perovskite BaTiO3:Mg,Nb (1 Mg_Ti + 2 Nb_Ti per 8 f.u.), lowest arrangement found, stress-free, space group Cm | r²SCAN+rVV10 (remark: not checked against measurements) | average length of the bonds to barium 2.850 Å | minimum Ba bond distance d_min 2.743 Å | ECN of Ba 11.9 | Δr_max(Ba) from the ideal site 0.13 Å | average length of the bonds to magnesium 2.109 Å | minimum Mg bond distance d_min 2.097 Å